[r2SCAN+rVV10] Ge2 Mg1 N2 [P-3m1]: elastic shear modulus = 45.2 GPa, Young modulus = 107 GPa
[r2SCAN+rVV10] Be1 Li1 N1 [Pnma]: elastic shear modulus = 72 GPa, Young modulus = 175 GPa